DFT results

Calculations on neutral Al_In (site 7 of 7) in AlIn7P6As2 (R3m, rhombohedral) (48-atom supercell, elemental reference states) with PBEsol+D3 (remark: doubtful: it includes the strain energy of another functional's geometry) yield a defect formation enthalpy ΔHf of -0.61 eV.